Calculations on electrons in orthorhombic Ca2Si (Pnma) with HSE06+SOC yield a 600 K Seebeck coefficient when doped to 1e+18 carriers per cubic centimeter of -495 μV K⁻¹, a 600 K Seebeck coefficient when doped to 1e+19 carriers per cubic centimeter of -306 μV K⁻¹, a 600 K Seebeck coefficient when doped to 1e+20 carriers per cubic centimeter of -164 μV K⁻¹ and a 600 K Seebeck coefficient when doped to 1e+21 carriers per cubic centimeter of -72 μV K⁻¹.
With r2SCAN+SOC, we obtain for conduction electrons in rhombohedral MgCdTeSe (R3m) a 600 K Seebeck coefficient when doped to 1e+18 carriers per cubic centimeter of -355 μV K⁻¹, a 600 K Seebeck coefficient when doped to 1e+19 carriers per cubic centimeter of -172 μV K⁻¹ and a 600 K Seebeck coefficient when doped to 1e+20 carriers per cubic centimeter of -55 μV K⁻¹.
With r2SCAN+SOC, we obtain for electrons in FeAl3 (P42/mnm) (remark: The undoped crystal's own electrons and holes change the coefficient by 10 μV/K or more up to 10¹⁸ per cm³ at 300 K, up to 10²⁰ at 600 K and up to 10²⁰ at 900 K, and the second set's often at heavier doping and lower temperature too. Those values, of which some even have their sign reversed, hang on the gap, and on giving electrons and holes the same relaxation time. HSE06 gives these bands a gap of 0.65 eV) a 600 K Seebeck coefficient when doped to 1e+18 carriers per cubic centimeter of 111 μV K⁻¹, a 600 K Seebeck coefficient when doped to 1e+19 carriers per cubic centimeter of -35 μV K⁻¹, a 600 K Seebeck coefficient when doped to 1e+20 carriers per cubic centimeter of -269 μV K⁻¹ and a 600 K Seebeck coefficient when doped to 1e+21 carriers per cubic centimeter of -137 μV K⁻¹.
With r2SCAN+SOC, we obtain for hole-type charge carriers in ε-cobalt monosilicide (remark: The undoped crystal's own electrons and holes change the coefficient by 10 μV/K or more up to 10²¹ per cm³ at 300 K, up to 10²¹ at 600 K and up to 10²¹ at 900 K, and the second set's often at heavier doping and lower temperature too. Those values, of which some even have their sign reversed, hang on the overlap, and on giving electrons and holes the same relaxation time. HSE06 gives these bands no gap) a 600 K Seebeck coefficient when doped to 1e+18 carriers per cubic centimeter of -7 μV K⁻¹, a 600 K Seebeck coefficient when doped to 1e+19 carriers per cubic centimeter of -6 μV K⁻¹, a 600 K Seebeck coefficient when doped to 1e+20 carriers per cubic centimeter of 2 μV K⁻¹ and a 600 K Seebeck coefficient when doped to 1e+21 carriers per cubic centimeter of 63 μV K⁻¹.
With r2SCAN+SOC, we obtain for holes in AgBiF4 (P4/mmm) (remark: The holes are so heavy that they may hop rather than move in bands, which the calculation assumes) a 600 K Seebeck coefficient when doped to 1e+18 carriers per cubic centimeter of 873 μV K⁻¹, a 600 K Seebeck coefficient when doped to 1e+19 carriers per cubic centimeter of 674 μV K⁻¹, a 600 K Seebeck coefficient when doped to 1e+20 carriers per cubic centimeter of 476 μV K⁻¹ and a 600 K Seebeck coefficient when doped to 1e+21 carriers per cubic centimeter of 278 μV K⁻¹.
With HSE06+SOC, we obtain for hole-type charge carriers in trigonal AlSiSe3 (P-31m) a 600 K Seebeck coefficient when doped to 1e+18 carriers per cubic centimeter of 727 μV K⁻¹, a 600 K Seebeck coefficient when doped to 1e+19 carriers per cubic centimeter of 528 μV K⁻¹, a 600 K Seebeck coefficient when doped to 1e+20 carriers per cubic centimeter of 330 μV K⁻¹ and a 600 K Seebeck coefficient when doped to 1e+21 carriers per cubic centimeter of 130 μV K⁻¹.
With HSE06+SOC, we obtain for conduction electrons in orthorhombic Ba2La2O5 (Pnma) a 600 K Seebeck coefficient when doped to 1e+18 carriers per cubic centimeter of -497 μV K⁻¹, a 600 K Seebeck coefficient when doped to 1e+19 carriers per cubic centimeter of -301 μV K⁻¹ and a 600 K Seebeck coefficient when doped to 1e+20 carriers per cubic centimeter of -126 μV K⁻¹.
Calculations on hole-type charge carriers in monazite-type strontium selenate with HSE06+SOC (remark: The holes are so heavy that they may hop rather than move in bands, which the calculation assumes) yield a 600 K Seebeck coefficient when doped to 1e+18 carriers per cubic centimeter of 823 μV K⁻¹, a 600 K Seebeck coefficient when doped to 1e+19 carriers per cubic centimeter of 624 μV K⁻¹, a 600 K Seebeck coefficient when doped to 1e+20 carriers per cubic centimeter of 426 μV K⁻¹ and a 600 K Seebeck coefficient when doped to 1e+21 carriers per cubic centimeter of 228 μV K⁻¹.
Calculations on conduction electrons in monoclinic Ca4Ni3C5 (C2/m) with r2SCAN+SOC (remark: The undoped crystal's own electrons and holes change the coefficient by 10 μV/K or more up to 10²¹ per cm³ at 300 K, up to 10²¹ at 600 K and up to 10²¹ at 900 K, and the second set's often at heavier doping and lower temperature too. Those values hang on the overlap, and on giving electrons and holes the same relaxation time. r2SCAN can close a real gap. HSE06 gives these bands no gap) yield a 600 K Seebeck coefficient when doped to 1e+18 carriers per cubic centimeter of -12 μV K⁻¹, a 600 K Seebeck coefficient when doped to 1e+19 carriers per cubic centimeter of -12 μV K⁻¹, a 600 K Seebeck coefficient when doped to 1e+20 carriers per cubic centimeter of -13 μV K⁻¹ and a 600 K Seebeck coefficient when doped to 1e+21 carriers per cubic centimeter of -16 μV K⁻¹.
With HSE06+SOC, we obtain for conduction electrons in orthorhombic Na3Ca2TaO6 (Fddd) a 600 K Seebeck coefficient when doped to 1e+18 carriers per cubic centimeter of -658 μV K⁻¹, a 600 K Seebeck coefficient when doped to 1e+19 carriers per cubic centimeter of -461 μV K⁻¹, a 600 K Seebeck coefficient when doped to 1e+20 carriers per cubic centimeter of -273 μV K⁻¹ and a 600 K Seebeck coefficient when doped to 1e+21 carriers per cubic centimeter of -121 μV K⁻¹.
Calculations on conduction electrons in rhombohedral Rb6OBr4 (R-3c) with HSE06+SOC yield a 600 K Seebeck coefficient when doped to 1e+18 carriers per cubic centimeter of -460 μV K⁻¹, a 600 K Seebeck coefficient when doped to 1e+19 carriers per cubic centimeter of -266 μV K⁻¹ and a 600 K Seebeck coefficient when doped to 1e+20 carriers per cubic centimeter of -101 μV K⁻¹.
Calculations on hole-type charge carriers in tetragonal ordered Mg0.5Zn0.5Se (I-42d) with HSE06+SOC yield a 600 K Seebeck coefficient when doped to 1e+18 carriers per cubic centimeter of 644 μV K⁻¹, a 600 K Seebeck coefficient when doped to 1e+19 carriers per cubic centimeter of 446 μV K⁻¹, a 600 K Seebeck coefficient when doped to 1e+20 carriers per cubic centimeter of 255 μV K⁻¹ and a 600 K Seebeck coefficient when doped to 1e+21 carriers per cubic centimeter of 104 μV K⁻¹.